Simulation summary

wurtzite Ga0.75Sc0.25N with 16.7% Al on the cation sublattice, fully relaxed, single Ga28Sc12Al8N48 SQS, single domain by r2SCAN+rVV10 (remark: this method missed its lab check) => piezoelectric strain constant d33 9.9 pm/V, piezoelectric strain constant d31 -3.9 pm/V, piezoelectric strain constant d15 -3.2 pm/V, effective thin-film piezoelectric constant d33,f, clamped in plane, along c 6.30 pm/V
gallium zinc oxide (amorphous, 1 Ga per 5 Zn), Zn atom (bonded to 4 O; 3.66 Å from the defect) at an O vacancy holding two H (charge 0; as two H on metals; the missing O was bonded to 4 Zn; nearest metals Zn at 1.7 Å, Zn at 1.8 Å, Zn at 2.8 Å, Zn at 2.9 Å and Zn at 3.7 Å) by HSE06 on r2SCAN geometries (remark: such values missed their lab check; a learned potential made the glass) => ⁶⁷Zn quadrupole coupling constant (C_Q) -16.8 MHz
isolated system of one neutral nickel atom and one neutral selenium atom, energy: CM frame, scattering: classical, potential: repulsive part, state: lowest found by scalar-relativistic LDA (remark: not checked against measurements) => MTCS at 100 eV 3.53 Å², MTCS at 300 eV 2.29 Å², MTCS at 1000 eV 1.27 Å², MTCS at 3000 eV 0.644 Å²
amorphous phase of In-Ga-Zn-O with 4:2:3 cation stoichiometry, O atom (bonded to 1 In and 2 Ga; 3.27 Å from the defect) at an O vacancy (charge 0; the missing O was bonded to 1 In, 1 Ga and 1 Zn; nearest metals Ga at 1.5 Å, Zn at 1.6 Å, In at 2.1 Å, In at 3.2 Å and In at 3.4 Å) by LAK on r2SCAN geometries (remark: such values missed their lab check; a learned potential made the glass) => ¹⁷O QCC (C_Q) -4.77 MHz
bare Cu(111) slab, bis(cyclopentadienyl)dimethylhafnium adsorbed, cell footprint 0.88 nm² by transition-state theory on r2SCAN+rVV10 => Arrhenius E_a for molecular desorption at 250 °C 0.86 eV, log10 of the pre-exponential factor for molecular desorption in s⁻¹ at 250 °C 17.3, common logarithm of k_des in s⁻¹ for the molecularly adsorbed species leaving intact at 150 °C 7.1, common logarithm of k_des in s⁻¹ for the molecularly adsorbed species leaving intact at 250 °C 9.0, common logarithm of k_des in s⁻¹ for the molecularly adsorbed species leaving intact at 350 °C 10.4, common logarithm of k_des in s⁻¹ for the molecularly adsorbed species leaving intact at 450 °C 11.3
metathesis reaction MoO2Cl2 + Al(C2H5)3 → MoO2(C2H5)Cl + Al(C2H5)2Cl in the gas phase by ωB97X-D3(BJ) => transition-state entropy at 298 K and 1 bar (relative to the separated reactants, singlet path) -199.7 J/(mol K), zero-point contribution to the transition-state enthalpy (relative to the separated reactants, singlet path) 6.0 kJ/mol
gas-phase dissociative ionization e⁻ + CoCp(CO) → CoCp⁺ + CO + 2 e⁻ by r2SCAN-D4//ωB97X-D3(BJ) (remark: not checked against measurements) => 0 K thermochemical limit for the reaction 9.32 eV
the gas-phase reaction Sn(OMe)4 + NH3 → Sn(NH2)(OMe)3 + MeOH by ωB97M(2)//PBE0-D3(BJ) (remark: not checked against measurements) => ΔH(298 K) of reaction 16.3 kJ mol⁻¹
reaction Cu(dmap)2* → Cu(CH3N(CH3)CH2C(CH3)O)(dmap)* + H* on Al-terminated θ-CuAl2(001), dmap: 1-dimethylamino-2-propoxide by rev-vdW-DF2 (remark: this method missed its lab check; the barrier may be too low, as DFT didn't follow the whole path) => energy barrier for the surface reaction from the adsorbed initial state 1.26 eV, apparent activation barrier, referenced to the gas-phase reactant -3.34 eV
sulfur vacancy near the interface between hexagonal BN and monolayer MoS2, 1.5 Å into the monolayer MoS2 from interface 2, at a site bonded to 3 Mo, Fermi level at the VBM of monolayer MoS2, against orthorhombic S8 by r2SCAN+rVV10 (remark: one site in one model; not converged with the cell's size; not checked against measurements) => ΔE_f, charge state -2 6.46 eV
acid-assisted (H3O⁺) Si–N bond breaking by H2O at Si(NH2)2-NH in the Si3N4 model ring Si(NH2)2NH(SiH2NH)2 in aqueous medium, 3 additional explicit water molecules, 1 M etchant, associative mechanism by ωB97M-V/SMD//B3LYP-D4 (remark: this method missed its lab check; the change with temperature is unreliable; probably overstates the barrier, as another protonated group would leave first; another path, with a much lower barrier, may be taken instead; ωB97M-V's Si-N barriers are far below those from measured etch rates) => overall free-energy barrier ΔG‡ (80 °C, largest climb from the reactants or any earlier minimum) 70.6 kJ mol⁻¹, per-bond log10 TST rate (rate in s⁻¹) for 1 M etchant at T = 80 °C 2.4, overall free-energy barrier ΔG‡ (160 °C, largest climb from the reactants or any earlier minimum) 73.2 kJ mol⁻¹, per-bond log10 TST rate (rate in s⁻¹) for 1 M etchant at T = 160 °C 4.1
amorphous Si3N4 with 4.3 NH2 and 4.3 NH per nm², reaction Ru(C6H6)(chd) → Ru(C6H6)* + chd (Ru(C6H6)(chd) = (benzene)(1,3-cyclohexadiene)ruthenium) at a full inhibitor layer of acetylacetone (enol) (bound by Hacac + NH2* → C5H7O2* + NH3; 3.4 per nm²), 1.16 nm² cell, gas at 10 Pa by transition-state theory on HSE06-D3(BJ)//r2SCAN+rVV10 (remark: not checked against measurements; a structure isn't fully relaxed; from a constrained structure, not a true saddle; its edge-sharing tetrahedra may be unusually reactive; one patch of a glass that a learned potential made; other bonds change too; the final products' energy is unknown; the slab has a lower form; with estimated vibrations) => log10 of the net turnover frequency in s⁻¹ at 150 °C, neglecting competing reactions -84.0, log10 of the net turnover frequency in s⁻¹ at 250 °C, neglecting competing reactions -68.1, log10 of the net turnover frequency in s⁻¹ at 350 °C, neglecting competing reactions -57.3
F-adsorbed γ-TiAl(110), Al-terminated, 1.37 nm² of surface per periodic cell by r2SCAN+rVV10//rev-vdW-DF2 (remark: not checked against measurements; lies above a mixture of thinner and denser layers in rev-vdW-DF2; the slab's lower magnetic state isn't used) => E_f per adsorbate at 4.4 nm⁻² (average, referenced to F2(g)) -4.59 eV
isolated system of one neutral sodium atom and one neutral phosphorus atom, energetically lowest electronic state obtained by scalar-relativistic r2SCAN => E_HOMO at R = 0.35 Å -4.55 eV, E_HOMO at R = 0.4 Å -4.83 eV, E_HOMO at R = 0.45 Å -5.35 eV, E_HOMO at R = 0.5 Å -5.45 eV, E_HOMO at R = 0.6 Å -5.69 eV, E_HOMO at R = 0.7 Å -5.19 eV
CH3NH2 adsorbed on Si-terminated PtSi(011) (axes b < a < c) by rev-vdW-DF2 => shortest N–Si bond length between adsorbate and surface 1.94 Å, d(C–H) in the adsorbate 1.10 Å, d(C–N) in the adsorbate 1.50 Å, d(N–H) in the adsorbate 1.03 Å
bixbyite In2O3 (space group Ia-3), Ga on In's site next to a vacancy of O, charge +2, on the In site with 6 O at 2.13 to 2.23 Å, atom: In with 5 O at 2.10 to 2.16 Å, 2.4 Å from the defect by r2SCAN ΔSCF (remark: such values missed their lab check, which had only other elements) => In 3d XPS chemical shift vs. the equivalent site in the defect-free crystal 1.11 eV, In 3d BE shift referenced to the mean over In sites in the pristine host 1.07 eV, initial-state In 3d binding-energy shift with respect to the corresponding site in the pristine crystal 1.18 eV, screening contribution to the In 3d binding-energy shift with respect to the corresponding site in the pristine crystal -0.07 eV
MnCl2(10-14) surface, reaction Mn* + 2 Cl* + NH3(g) → Mn vacancy + MnCl2(NH3)(g) at a top Mn atom (originally bonded to 5 Cl), simulation cell with a 1.58 nm² cross-section parallel to the surface by HSE06-D3(BJ)//r2SCAN+rVV10 (remark: not checked against measurements) => overall reaction energy, normalised to the number of atoms removed 1.95 eV
reaction Mo(PhEt)2* + O* → Mo(cyclo[C(CHCH3)CHCHCHCHCH])(PhEt)* + OH* on Mo(110) precovered with 4.6 O per nm², 1.75 nm² cell, PhEt: ethylbenzene by rev-vdW-DF2 (remark: this method missed its lab check on clean surfaces' barriers) => energy barrier measured from the isolated adsorbed reactants 1.59 eV
splitting of SiIOCH3* into CH3O* and SiI* on the NbSi2(10-12) surface with silicon as the outermost layer by RPBE//rev-vdW-DF2 (remark: the surface itself rearranges; the barrier may be too low, as DFT didn't follow the whole path) => energy barrier for the surface reaction from the adsorbed initial state 0.02 eV
Al(111) with adsorbed ZrCl4 and no other surface species or termination layer, 0.91 intact molecules per nm² by r2SCAN+rVV10 => shortest bond from adsorbate Zr to surface Al 2.89 Å, shortest bond from adsorbate Cl to surface Al 2.34 Å, largest change in Zr–Cl bond distance upon adsorption 0.264 Å
amorphous In-Zn oxide (In:Zn = 5:1), In atom (bonded to 5 O; 3.87 Å from the defect) at interstitial H (charge +1; as a hydroxyl; nearest metals Zn at 2.6 Å, In at 2.7 Å, Zn at 2.8 Å, In at 2.9 Å and In at 3.2 Å) by r²SCAN (remark: such values missed their lab check, which had only other elements; a learned potential made the glass) => ¹¹⁵In nuclear quadrupole coupling constant (C_Q) -143 MHz, EFG asymmetry parameter η 0.28
amorphous phase of In-Ga-Zn-O with 4:1:1 cation stoichiometry, O atom (bonded to 3 In and 1 Ga; to 2 In and 1 Ga without the defect; 3.05 Å from the defect) at an O vacancy holding one H (charge -1; as H on metal; the missing O was bonded to 4 In; nearest metals In at 1.8 Å, In at 2.0 Å, In at 2.6 Å, In at 2.8 Å and In at 3.4 Å) by r²SCAN (remark: not checked against measurements; a learned potential made the glass; it may ionize in a larger cell; metals trap two of the electrons, and in HSE06 such forms are almost never as stable as charge +1; without the cell's charged background, about 0.2 eV higher per unit of positive charge; with the core hole its sign may differ) => O 1s binding energy shift in the initial-state approximation, relative to the O mean in the pristine film 0.46 eV, change in the atom's initial-state O 1s binding energy on introducing the defect 0.31 eV
a-Al2O3 with a surface OH coverage of 7.2 per nm², reaction O-[C4H12NSi]* + Hf(NMe2)4 → O-Hf(NMe2)3* + [C4H12NSi]NMe2 (Hf(NMe2)4 = tetrakis(dimethylamido)hafnium) at a full inhibitor layer of bis(dimethylamino)dimethylsilane (bound by SiMe2(NMe2)2 + H* → SiC4H12N* + C2H7N; 1.8 per nm²), less one molecule per cell,, 1.11 nm² periodic slab, gas held at 10 Pa by transition-state theory on rev-vdW-DF2//r2SCAN+rVV10 (remark: not checked against measurements; crowded by its periodic images; from a constrained structure, not a true saddle; one patch of a glass that a learned potential made; the slab has a lower form; with estimated vibrations) => log10 of the net turnover frequency in s⁻¹ at 150 °C, neglecting competing reactions -11.3, log10 of the net turnover frequency in s⁻¹ at 250 °C, neglecting competing reactions -10.2, log10 of the net turnover frequency in s⁻¹ at 350 °C, neglecting competing reactions -9.4
freestanding monolayer h-BN with As substituted at the B site by r2SCAN+rVV10 (remark: depends on the cell's size; not checked against measurements) => neutral formation energy referenced to solid As and α-B 4.05 eV